DFT results

AlGe₂Nb₁₂Te in #202
functional: isotropic Eliashberg theory in r2SCAN
isotropic Eliashberg T_c (r2SCAN): 24.3 K